Al2In3AsSb4 (R3m) was studied in GGA-PBEsol, where its G_H equals 23.74 GPa, its aggregate Young's modulus Y (VRH) equals 61.29 GPa, its stiffness matrix element C11 equals 84.34 GPa, its stiffness matrix element C12 equals 34.09 GPa, its stiffness matrix element C13 equals 27.59 GPa and its stiffness matrix element C33 equals 92.20 GPa.

Within rVV10, ScSb3SeTe5 (Pm) is found to have a G_H of 18.12 GPa, an aggregate Young's modulus Y (VRH) of 45.63 GPa and a VRH Poisson's ratio of 0.259.

Within MACE-MPA-0 (machine-learned potential), Sr2CN2O (R-3m) is found to have a G_H of 18.58 GPa, an aggregate Young's modulus Y (VRH) of 51.05 GPa, a stiffness matrix element C11 of 99.49 GPa, a stiffness matrix element C12 of 48.40 GPa, a stiffness matrix element C13 of 48.21 GPa and a stiffness matrix element C33 of 120.3 GPa.

Within PET-OMAD-S (machine-learned potential), the scandium aluminum nitride Sc4AlN5 (Immm) is found to have a G_H of 159.2 GPa, an aggregate Young's modulus Y (VRH) of 381.3 GPa, a VRH Poisson's ratio of 0.197, a longitudinal wave velocity of the polycrystalline aggregate of 9.874 km s⁻¹, a transverse sound velocity v_t of the polycrystalline aggregate of 6.064 km s⁻¹ and a Debye characteristic temperature from elastic data of 906.6 K.

KNa2Au3SbAs (R3m) was studied in GGA-PBEsol, where its G_H equals 15.27 GPa, its aggregate Young's modulus Y (VRH) equals 39.53 GPa, its max. Γ phonon freq. (computed cell) equals 223.7 1/cm, its ΔE_mix vs. R-3m KNa2Au3As2 and R-3m KNa2Au3Sb2 equals 3.666 meV/atom, its VRH Poisson's ratio equals 0.294 and its longitudinal wave velocity of the polycrystalline aggregate equals 2.663 km s⁻¹.

Within GGA-PBEsol, barium arsenide (Ba3As2) (P-3m1) is found to have a G_H of 15.02 GPa, an aggregate Young's modulus Y (VRH) of 39.22 GPa, a stiffness matrix element C11 of 57.31 GPa, a stiffness matrix element C12 of 31.09 GPa, a stiffness matrix element C13 of 21.22 GPa and a stiffness matrix element C33 of 45.51 GPa.

Within MACE-MPA-0 (machine-learned potential), InCuNO (Pmc2_1) is found to have a G_H of 23.08 GPa, an aggregate Young's modulus Y (VRH) of 64.12 GPa, a VRH Poisson's ratio of 0.389, a longitudinal wave velocity of the polycrystalline aggregate of 4.519 km s⁻¹, a transverse sound velocity v_t of the polycrystalline aggregate of 1.924 km s⁻¹ and a Debye characteristic temperature from elastic data of 269.5 K.

Zr2S3Te (Pmn2_1) was studied in r2SCAN+rVV10, where its G_H equals 17.04 GPa, its aggregate Young's modulus Y (VRH) equals 42.90 GPa and its VRH Poisson's ratio equals 0.259.

intermetallic NbPd2Al (P4/mmm) was studied in SevenNet-0 (machine-learned potential), where its G_H equals 26.79 GPa, its aggregate Young's modulus Y (VRH) equals 75.46 GPa, its stiffness matrix element C11 equals 158.8 GPa, its stiffness matrix element C12 equals 134.7 GPa, its stiffness matrix element C13 equals 117.4 GPa and its stiffness matrix element C33 equals 180.5 GPa.

intermetallic HfRuNiAl (F-43m) was studied in PET-OMat-S (machine-learned potential), where its G_H equals 45.32 GPa, its aggregate Young's modulus Y (VRH) equals 125.1 GPa, its stiffness matrix element C11 equals 199.8 GPa, its stiffness matrix element C12 equals 161.6 GPa, its stiffness matrix element C44 equals 79.71 GPa and its VRH Poisson's ratio equals 0.380.

the tin zinc telluride SnZnTe2 (P3m1) was studied in DFT-LDA, where its G_H equals 12.17 GPa, its aggregate Young's modulus Y (VRH) equals 31.80 GPa, its stiffness matrix element C11 equals 63.35 GPa, its stiffness matrix element C12 equals 28.16 GPa, its stiffness matrix element C13 equals 13.62 GPa and its stiffness matrix element C33 equals 31.03 GPa.

Sn2PtSe6 (P-3m1) was studied in rVV10, where its G_H equals 18.70 GPa, its aggregate Young's modulus Y (VRH) equals 48.82 GPa, its stiffness matrix element C11 equals 109.6 GPa, its stiffness matrix element C12 equals 38.07 GPa, its stiffness matrix element C13 equals 26.79 GPa and its stiffness matrix element C33 equals 36.55 GPa.

Within PET-OMat-S (machine-learned potential), intermetallic Hf5TiSn2 (I4/mmm) is found to have a G_H of 33.17 GPa, an aggregate Young's modulus Y (VRH) of 90.02 GPa, a stiffness matrix element C11 of 168.4 GPa, a stiffness matrix element C12 of 46.14 GPa, a stiffness matrix element C13 of 97.63 GPa and a stiffness matrix element C33 of 125.1 GPa.

Within PET-MAD-S 1.6 (machine-learned potential), the magnesium mercury selenide Mg3HgSe4 (P-43m) is found to have a G_H of 17.06 GPa, an aggregate Young's modulus Y (VRH) of 45.64 GPa, a stiffness matrix element C11 of 60.01 GPa, a stiffness matrix element C12 of 40.30 GPa, a stiffness matrix element C44 of 24.64 GPa and a VRH Poisson's ratio of 0.338.

Within PET-OMat-S (machine-learned potential), the hafnium silver sulfide HfAg3S4 (P-43m) is found to have a G_H of 17.82 GPa, an aggregate Young's modulus Y (VRH) of 42.19 GPa, a stiffness matrix element C11 of 49.21 GPa, a stiffness matrix element C12 of 8.73 GPa, a stiffness matrix element C44 of 16.37 GPa and a VRH Poisson's ratio of 0.184.

Within WC, gallium niobate (GaNbO4) (F-43m) is found to have a G_H of 16.07 GPa, an aggregate Young's modulus Y (VRH) of 45.42 GPa, a stiffness matrix element C11 of 100.0 GPa, a stiffness matrix element C12 of 80.11 GPa and a stiffness matrix element C44 of 22.14 GPa.